## clean (100) surface of TiN, reaction [C4H9S]* + WCl5 → Cl* + [C4H9S]WCl4 at a full inhibitor layer of butanethiol (bound by BuSH → C4H9S* + ½ H2; 5.6 per nm²), 1.78 nm² cell
rev-vdW-DF2//r²SCAN+rVV10 results
remark: not checked against measurements; in the adsorbed product the ligand only bridges to the surface; other bonds change too; the reference layer relaxed to a lower form
reaction energy with the products still adsorbed, referenced to the separated reactants: 0.70 eV

## amorphous HfO2 with 6.7 F per nm², ligand transfer F* + SiHCl(CH3)2 → Cl* + SiHF(CH3)2, which hands Cl to a top Hf atom (originally bonded to 5 F and 1 O), 1.19 nm² cell
r²SCAN+rVV10 results
remark: one patch of a glass that a learned potential made; the surface is metastable, as it has a lower form
Cl-Hf distance of the newly formed bond in the product: 2.35 Å

## the reaction CHC(C)C* → CHCC* + C* on Ru(10-15)
rev-vdW-DF2 results
remark: not checked against measurements
Δ<sub>r</sub>E for separately adsorbed species: -1.18 eV

## glassy Ta<sub>2</sub>O<sub>5</sub>, reaction Ta-O + H2O → Ta-OH + H-O of one molecule with one Ta-O bond, at one 1.85 Å bond picked for a low transition state, with the attacked Ta bonded to 5 O, and the leaving O to 2 Ta at an angle of 134° to the bond
PBE0-D3(BJ) on r²SCAN+rVV10 geometries results
remark: a learned potential made the glass; the attacked bond doesn't fully break; a higher saddle may lie on the way
calculated Γ-point band gap of the cell at the transition state: 5.48 eV

## Si-Si scission by H2O(l) (Si model cluster: Si(SiH<sub>3</sub>)<sub>2</sub>F-SiH<sub>3</sub>), 3 further explicit waters, in pure water, an alternative to the lowest path found, associative path
ωB97M-V/C-PCM//B3LYP-D4 results
remark: this method missed its lab check
Gibbs free energy barrier at 25 °C (largest rise from the reactants or any preceding minimum): 121.3 kJ mol⁻¹

## gaseous TiCl3(OCH2CF3), name: trichloro(2,2,2-trifluoroethoxo)titanium
ωB97X-D3(BJ) results
Hirshfeld partial charge on titanium: 0.49 e
net charge on each Cl atom from Hirshfeld population analysis: -0.13 e
Hirshfeld charge on the 2,2,2-trifluoroethoxo ligand: -0.08 e

## clean (111) surface of rhodium, Cl atom (in Cl4Mo; bonded to Mo, and to Rh of the surface; one of 2 alike) of the adsorbed product of the step MoCl5 → MoCl4* + Cl*, coverage 1.01 per nm²
r²SCAN+rVV10 results
remark: the product may have lower forms
bond distance R(Cl–Mo): 2.40 Å
d(Cl–Rh_surf): 2.41 Å
height above the topmost non-hydrogen atom of the adsorbate-free surface: 2.6 Å

## adsorbed HN(CH<sub>3</sub>)<sub>2</sub> on Mo(111)
detailed balance with unit sticking on RPBE//rev-vdW-DF2 results
remark: the same calculation in rev-vdW-DF2 missed its lab check on binding energies
log10 k<sub>des</sub> (s⁻¹) at 200 °C: 10.6
log10 k<sub>des</sub> (s⁻¹) at 300 °C: 11.5
log10 k<sub>des</sub> (s⁻¹) at 400 °C: 12.1